{"compound": "LaMgAg2Al", "space_group": "I-4m2", "method": "r2SCAN meta-GGA", "width of the hyperbolic region [eV]": 0.00, "average imaginary part of the interband relative permittivity (800–2500 nm)": 34}
{"compound": "tetragonal copper indium sulfide Cu3InS4", "space_group": "I-42m, #121", "method": "r2SCAN meta-GGA", "width of the hyperbolic region [eV]": 0.00, "average imaginary part of the interband relative permittivity (800–2500 nm)": 9.3}
{"compound": "hexagonal zirconium cobalt selenide Zr6CoSe2", "space_group": "P-62m, #189", "method": "r2SCAN meta-GGA", "width of the hyperbolic region [eV]": 0.07, "average imaginary part of the interband relative permittivity (800–2500 nm)": 45}
{"compound": "Cu4AuAl", "space_group": "C2/m", "method": "r2SCAN meta-GGA", "width of the hyperbolic region [eV]": 0.00, "average imaginary part of the interband relative permittivity (800–2500 nm)": 22}
{"compound": "La6SnSe5", "space_group": "C2/m", "method": "r2SCAN+rVV10", "width of the hyperbolic region [eV]": 0.00, "average imaginary part of the interband relative permittivity (800–2500 nm)": 5.1}
{"compound": "Sc4SiC2Sb", "space_group": "P-6m2", "method": "r2SCAN meta-GGA", "width of the hyperbolic region [eV]": 0.42, "average imaginary part of the interband relative permittivity (800–2500 nm)": 14}
{"compound": "orthorhombic intermetallic BaIn2Ga", "space_group": "Amm2, #38", "method": "r2SCAN meta-GGA", "width of the hyperbolic region [eV]": 0.00, "average imaginary part of the interband relative permittivity (800–2500 nm)": 42}
{"compound": "monoclinic calcium nickel silicide Ca2Ni3Si2", "space_group": "C2/m, #12", "method": "r2SCAN meta-GGA", "width of the hyperbolic region [eV]": 0.40, "average imaginary part of the interband relative permittivity (800–2500 nm)": 25}
{"compound": "tetragonal intermetallic V2FePd", "space_group": "P4/mmm, #123", "method": "r2SCAN meta-GGA", "width of the hyperbolic region [eV]": 0.00, "average imaginary part of the interband relative permittivity (800–2500 nm)": 60}
{"compound": "Ca3Mg7In4", "space_group": "C2/m", "method": "r2SCAN meta-GGA", "width of the hyperbolic region [eV]": 0.00, "average imaginary part of the interband relative permittivity (800–2500 nm)": 44}
{"compound": "orthorhombic intermetallic La2Cu4Al5", "space_group": "Fmmm, #69", "method": "r2SCAN meta-GGA", "width of the hyperbolic region [eV]": 0.00, "average imaginary part of the interband relative permittivity (800–2500 nm)": 35}
{"compound": "tetragonal intermetallic ZrTi3Cu2", "space_group": "P4mm, #99", "method": "r2SCAN meta-GGA", "width of the hyperbolic region [eV]": 0.00, "average imaginary part of the interband relative permittivity (800–2500 nm)": 44}
{"compound": "orthorhombic intermetallic Ag3Sn", "space_group": "Pmm2, #25", "method": "r2SCAN meta-GGA", "width of the hyperbolic region [eV]": 0.00, "average imaginary part of the interband relative permittivity (800–2500 nm)": 38}
{"compound": "tetragonal intermetallic LaRhBi2", "space_group": "I4/mmm, #139", "method": "r2SCAN+rVV10", "width of the hyperbolic region [eV]": 0.00, "average imaginary part of the interband relative permittivity (800–2500 nm)": 38}
{"compound": "rhombohedral intermetallic CaPd3", "space_group": "R-3m, #166", "method": "r2SCAN meta-GGA", "width of the hyperbolic region [eV]": 0.00, "average imaginary part of the interband relative permittivity (800–2500 nm)": 41}
{"compound": "orthorhombic intermetallic Y4PtAg3", "space_group": "Pmm2, #25", "method": "r2SCAN meta-GGA", "width of the hyperbolic region [eV]": 0.00, "average imaginary part of the interband relative permittivity (800–2500 nm)": 40}
{"compound": "orthorhombic intermetallic Cu5Zn", "space_group": "Amm2, #38", "method": "r2SCAN meta-GGA", "width of the hyperbolic region [eV]": 0.00, "average imaginary part of the interband relative permittivity (800–2500 nm)": 20}
{"compound": "orthorhombic intermetallic Mg2Ag3Sn2", "space_group": "Immm, #71", "method": "r2SCAN meta-GGA", "width of the hyperbolic region [eV]": 0.00, "average imaginary part of the interband relative permittivity (800–2500 nm)": 34}
{"compound": "orthorhombic intermetallic LaIrPtIn5", "space_group": "Imm2, #44", "method": "r2SCAN meta-GGA", "width of the hyperbolic region [eV]": 0.00, "average imaginary part of the interband relative permittivity (800–2500 nm)": 36}
{"compound": "LaNiSb3", "space_group": "Pbcm", "method": "r2SCAN meta-GGA", "width of the hyperbolic region [eV]": 0.09, "average imaginary part of the interband relative permittivity (800–2500 nm)": 36}
{"compound": "Ca3Al11", "space_group": "Immm", "method": "r2SCAN meta-GGA", "width of the hyperbolic region [eV]": 0.00, "average imaginary part of the interband relative permittivity (800–2500 nm)": 49}
{"compound": "trigonal palladium rhodium telluride Pd2RhTe6", "space_group": "P-31m, #162", "method": "r2SCAN+rVV10", "width of the hyperbolic region [eV]": 0.00, "average imaginary part of the interband relative permittivity (800–2500 nm)": 44}
{"compound": "orthorhombic intermetallic Ca5In6", "space_group": "Immm, #71", "method": "r2SCAN meta-GGA", "width of the hyperbolic region [eV]": 0.00, "average imaginary part of the interband relative permittivity (800–2500 nm)": 29}
{"compound": "rhombohedral calcium iridium boride Ca3Ir7B2", "space_group": "R-3m, #166", "method": "r2SCAN meta-GGA", "width of the hyperbolic region [eV]": 0.00, "average imaginary part of the interband relative permittivity (800–2500 nm)": 65}
{"compound": "orthorhombic calcium zinc silicide Ca4Zn3Si", "space_group": "Pmm2, #25", "method": "r2SCAN meta-GGA", "width of the hyperbolic region [eV]": 0.00, "average imaginary part of the interband relative permittivity (800–2500 nm)": 30}
{"compound": "tetragonal intermetallic V5Mo4Al", "space_group": "P4/mmm, #123", "method": "r2SCAN meta-GGA", "width of the hyperbolic region [eV]": 0.00, "average imaginary part of the interband relative permittivity (800–2500 nm)": 71}
{"compound": "BaMg2Ag4Al", "space_group": "R-3m", "method": "r2SCAN meta-GGA", "width of the hyperbolic region [eV]": 0.00, "average imaginary part of the interband relative permittivity (800–2500 nm)": 30}
{"compound": "tetragonal strontium bismuth sulfide Sr3BiS4", "space_group": "I4/mmm, #139", "method": "r2SCAN+rVV10", "width of the hyperbolic region [eV]": 1.87, "average imaginary part of the interband relative permittivity (800–2500 nm)": 0.32}
{"compound": "orthorhombic intermetallic SrRh2Zn3", "space_group": "Cmcm, #63", "method": "r2SCAN meta-GGA", "width of the hyperbolic region [eV]": 0.00, "average imaginary part of the interband relative permittivity (800–2500 nm)": 35}
{"compound": "tetragonal lanthanum ruthenium antimonide LaRuSb2", "space_group": "P4/nmm, #129", "method": "r2SCAN+rVV10", "width of the hyperbolic region [eV]": 0.00, "average imaginary part of the interband relative permittivity (800–2500 nm)": 36}
{"compound": "tetragonal intermetallic Er2Ni2In", "space_group": "P4/mbm, #127", "method": "r2SCAN meta-GGA", "width of the hyperbolic region [eV]": 0.00, "average imaginary part of the interband relative permittivity (800–2500 nm)": 43}
{"compound": "orthorhombic scandium tin sulfide Sc6SnS4", "space_group": "Cmcm, #63", "method": "r2SCAN meta-GGA", "width of the hyperbolic region [eV]": 0.00, "average imaginary part of the interband relative permittivity (800–2500 nm)": 36}